First-principles data

compound, symmetry, functional, remark, result
AlPdSi2Y, No. 119, HSE06, doubtful: it includes the strain energy of another functional's geometry, formation energy -0.82 eV per atom
In2AlSb3, P3m1, PBEsol+SOC, -, computed band gap 0.00 eV